[r2SCAN meta-GGA] TaIrCoAl [No. 160]: largest spin moment on one atom = 1.661 μB
[WC] Cu₂Ti₃O₈ [No. 12] (remark: not the ground state; doubtful: the run may have ended in a false, metastable or unconverged electronic or spin state): largest spin moment on one atom = 0.021 μB
[DFT (PBEsol)] (110)-oriented Fe₄ZnGa surface [No. 12], 10.5 Å film (remark: doubtful: the result may have an error that comes from the set-up or the analysis): largest spin moment on one atom = 2.551 μB
[r2SCAN meta-GGA] NaNiF₃ [No. 63] (remark: not the ground state): largest spin moment on one atom = 1.755 μB; vs lab value: NaNiF3 (perovskite, Pnma): ordered moment 2.2 μB (for Ni, neutron diffraction)
[SOGGA] Hg₂NiTeO₆ [No. 148] (remark: not the ground state): largest spin moment on one atom = 1.562 μB
[r2SCAN+D3(BJ)-ATM] BaV₃O₈ [No. 11]: largest spin moment on one atom = 0.701 μB
[DFT-LDA] MnSe₂O₅ [No. 15]: largest spin moment on one atom = 4.773 μB
[DFT (PBEsol)] Cs₂NaTbCl₆ [No. 225]: largest spin moment on one atom = 5.856 μB